First-principles data

Within SOGGA, Mo_Zr in SrZrO3 (space group Pnma, no. 62) (dopant: Mo, 25%) (remark: doubtful: the moment doesn't fit the electron count, so bands are partly filled on this k-mesh) is found to have a cell spin magnetic moment of 1.832 μB and a largest on-site spin moment of 1.343 μB.
Within hybrid DFT (HSE06), Fe3Co2 (space group P4/mmm) is found to have a magnetic moment of 2.51 μB per atom.
Within DFT (r2SCAN), the (111) face of USn3 (space group Pm-3m, no. 221) (5.2 Å thick layer) (remark: not the ground state) is found to have an E_vac − EF of 4.04 eV.
La substituting for Sr in Sr2Cu4GeAs3 (space group C222) (1 in 6) was studied in DFT (PBEsol) (remark: doubtful: it relaxed to a cell whose proportions differ from the given one's by over 8%), where its average DOS within approximately ±0.4 eV of the Fermi level equals 0.297 states/eV per atom.
In_Ru in WMoRuIr (space group Pmmm, no. 47) (on 1 of 8 sublattice sites) was studied in DFT (PBEsol), where its average DOS within approximately ±0.4 eV of the Fermi level equals 0.698 states/eV per atom.
Within PET-OMat-S (machine-learned potential), WRu3Al2 (space group P4/mmm, no. 123) (remark: without LO-TO splitting) is found to have a top zone-centre optical mode of 358 cm-1.
The (001) face of HfAs (space group Cmcm, no. 63) (17.5 Å thick layer) was studied in DFT (r2SCAN), where its calculated bandgap energy equals 0.00 eV.
Within rev-vdW-DF2, the (10-10) face of La2RhAs2 (space group P6_3/mmc, no. 194) (11.0 Å thick layer) is found to have an E_vac − EF of 3.26 eV.
The (10-10) surface of Ti2Rh3Cu (space group P-3m1) (3.7 Å film) was studied in DFT (r2SCAN), where its E_vac − EF equals 4.24 eV.
Te substituting for S (next to 3 Zr) in a sheet of HfZr3S8 (1 in 24) was studied in DFT (r2SCAN), where its electron affinity equals 5.24 eV.
Neutral In_Ti in TiPd6In (space group P4/mmm, no. 123) (32-site supercell, all Δμ = 0 relative to the elemental phases) was studied in DFT (PBEsol), where its E_form equals 1.27 eV.
Ni substituting for Co in Y5Co2Pt (space group Fmmm) (1 in 8) was studied in optB88-vdW (remark: doubtful: it includes the strain energy of another functional's geometry), where its ΔE_sub equals -0.29 eV.
Within PET-MAD-S 1.6 (machine-learned potential), Ca_Mg in ordered Mg0.2Hg0.4Zn0.4Se (space group I-4m2, no. 119) (on 1 of 5 sublattice sites) is found to have a ΔE_sub of -0.85 eV.
Within r2SCAN+SOC, the (11-20) surface of NaLuSe2 (space group R-3m) (10.0 Å film) is found to have an electron affinity of 2.86 eV.
Zr_Ti in 1T-TiTe2 (on 1 of 9 sublattice sites) was studied in rVV10, where its ΔE_sub equals -0.46 eV.
A (010)-oriented slab of SrRuSi2 (slab thickness of about 8 Å, indexed in the ordered cell, Ru atoms nearest the surface replaced with Os) was studied in DFT (r2SCAN), where its average DOS within approximately ±0.2 eV of the Fermi level equals 0.536 states/eV per atom.
The (001) face of CuPSe (space group Pnma, no. 62) (8.0 Å thick layer) was studied in HISS (remark: doubtful: it includes the strain energy of another functional's geometry), where its γ_surf equals 1.24 J/m2.
The (110) surface of LiMoOsAl (space group F-43m) (10.6 Å film) was studied in MS-PBEl (remark: doubtful: it includes the strain energy of another functional's geometry), where its γ_surf equals 2.46 J/m2.
Within PET-MAD-S 1.6 (machine-learned potential), neutral v_Pt in Ca2PtPd3Al4 (space group P-4m2, no. 115) (40-site supercell, all Δμ = 0 relative to the elemental phases) is found to have an E_form of 2.35 eV.
The (110) face of MgTiTa (space group P4/nmm, no. 129) (9.2 Å thick layer) was studied in MS0 (remark: doubtful: it includes the strain energy of another functional's geometry), where its γ_surf equals 1.72 J/m2.
Within MACE-MPA-0 (machine-learned potential), the (11-20) face of ordered In0.2Ga0.8P0.4Sb0.6 (space group R3m, no. 160) (6.3 Å thick layer) is found to have a γ_surf of 0.44 J/m2.
Within HISS, Zr3RhNi2Ga3 (space group P-62m, no. 189) is found to have an average DOS within approximately ±0.2 eV of the Fermi level of 0.333 states/eV per atom.
Within DFT (PBEsol), NiCu2Si (space group I-4m2, no. 119) is found to have a lowest q = 0 optical phonon frequency ν_opt (minus sign if imaginary) of 145.3 cm-1.
Ca2Cu2Ga (space group Immm, no. 71) was studied in mBEEF (remark: doubtful: it includes the strain energy of another functional's geometry), where its ΔHf equals -0.31 eV atom⁻¹.
Within DFT (PBEsol), Al_Ge (4-fold site) in CeIrGe3 (space group I4mm, no. 107) (on 1 of 15 sublattice sites) is found to have a largest on-site spin moment of 0.450 μB, an average DOS within approximately ±0.4 eV of the Fermi level of 1.959 states/eV per atom and a spin polarization near the Fermi level of 44.76 %.
Within hybrid DFT (HSE06), the (100) face of YPtZnAl2 (space group I4mm, no. 107) (10.2 Å thick layer) is found to have a calculated bandgap energy of 0.00 eV.
The (010) surface of RuNi5 (space group Pmmn) (3.7 Å film) was studied in r2SCAN+rVV10, where its E_vac − EF equals 4.33 eV.
Within r2SCAN+rVV10, a nanosheet of ordered Hf0.5Ti0.5S2 (space group C2/m, no. 12) (3-layer-thick film) is found to have an electron affinity of 5.78 eV.
ordered Sn0.25Ge0.25Si3.5C (space group Pm, no. 6) was studied in hybrid DFT (HSE06) (remark: doubtful: it includes the strain energy of another functional's geometry), where its ΔHf equals 0.34 eV atom⁻¹.
Neutral v_Nb in Ti3Nb2Al2C3 (space group R-3m, no. 166) (40-atom simulation cell) was studied in DFT (r2SCAN), where its average DOS within approximately ±0.4 eV of the Fermi level equals 0.379 states/eV per atom.
Neutral v_Bi in La6AlBi (space group P4/mmm, no. 123) (32-site supercell, all Δμ = 0 relative to the elemental phases) was studied in DFT (r2SCAN), where its E_form equals 3.95 eV.
Within hybrid DFT (HSE06), the (11-20) face of MgPbSnSe3 (space group P3m1, no. 156) (6.2 Å thick layer) is found to have a γ_surf of 0.43 J/m2.